Calculated properties

rock-salt LaSe [Fm-3m], (100) surface by r2SCAN → workfunction 2.36 eV